Simulation summary

Crystal & Symmetry & System & Theory & Remark & Result \\
\hline
ordered Ba$_{0.5}$Ca$_{0.5}$TiO$_{3}$ & P4mm, tetragonal & - & r2SCAN+rVV10 & doubtful & hole mass (harmonic mean over directions) 1.304 m_e \\
Ba$_{2}$HgAsBi(100) surface & Cmc2$_{1}$, orthorhombic & 4.8 Å thin film & PET-OMat-S (machine-learned potential) & - & surface energy 0.4 J/m² \\
hR6-CaSi$_{2}$ & - & neutral Si vacancy (site 1 of 2), 24-atom simulation cell & optB86b-vdW & doubtful & density of states within about 0.4 eV of the Fermi level 0.243 states/eV per atom \\
Sc$_{3}$Pt$_{2}$Sn$_{3}$ & P31m, trigonal & - & DFT (PBEsol) & - & density of states within about 0.4 eV of the Fermi level 0.454 states/eV per atom \\
K2NiF4-type Ca2SiO4 & I4/mmm & Au substituting for Ca, 1 in 10 & DFT (r2SCAN) & - & substitution energy 8.9 eV \\
ordered Ga$_{0.5}$Al$_{0.5}$P$_{0.25}$As$_{0.75}$ & Amm2, orthorhombic & substitutional In impurity at the Al site (next to 2 As and 2 P), 1 out of 8 & hybrid DFT (HSE06) & - & substitution energy 0.7 eV \\
RhPtAl$_{2}$ & Cmmm, orthorhombic & neutral Al vacancy, 32-atom simulation cell & DFT (r2SCAN) & - & density of states within about 0.4 eV of the Fermi level 0.278 states/eV per atom \\
Bi$_{2}$O$_{2}$Se & I4/mmm, tetragonal & substitutional Zn impurity at the Bi site, 1 out of 10 & DFT (r2SCAN) & - & lattice constant a 3.870 Å; lattice constant c 12.36 Å; mean distance from the doped site to its 4 nearest neighbours 2.027 Å; change in volume per atom -0.565 % \\
In$_{5}$AlN$_{3}$As$_{3}$ & Cm, monoclinic & - & DFT (r2SCAN) & - & lattice constant a 14.57 Å; lattice constant b 3.879 Å; lattice constant c 8.788 Å \\
Sb$_{6}$S$_{4}$Se$_{2}$Te$_{3}$ & Cm, monoclinic & two-dimensional crystal, 1-layer slab & r2SCAN+D3(BJ) & doubtful & electron affinity 4.3 eV \\
Ni2CuIn2 & - & (11-20) film, about 8 Å thick (on the ordered crystal's own axes), with Ag for the outermost In & DFT (PBEsol) & - & mean distance to the nearest neighbour 2.474 Å; height between the outermost atoms 6.897 Å; distance from a replaced site to the nearest atom of the rest of the film 2.485 Å \\
Na$_{3}$BiO$_{4}$ & I4/mmm, tetragonal & - & mBJ & - & median energy of the optical transitions 5.958 eV \\
Li$_{2}$BaGeO$_{4}$(100) surface & I$\bar{4}$2m, tetragonal & 10.8 Å thin film & SevenNet-0 (machine-learned potential) & - & surface energy 0.8 J/m² \\
YRe$_{4}$Si$_{2}$ & P4$_{2}$/mnm, tetragonal & substitutional Ge impurity at the Si site, 1 out of 8 & rev-vdW-DF2 & - & density of states within about 0.4 eV of the Fermi level 0.479 states/eV per atom \\
PbVO$_{3}$ & P4mm, tetragonal & - & DFT (LDA) & - & density of states within about 0.4 eV of the Fermi level 0.384 states/eV per atom; spin polarisation near the Fermi level 93.44 %; largest spin moment on one atom 1.074 μB \\
SrBaCaNSb & Pmmm, orthorhombic & - & CAM-B3LYP & doubtful: it includes the strain energy of another functional's geometry & energy of mixing from SrCa2NSb and SrBa2NSb in the P4/mmm structure 42.19 meV/atom \\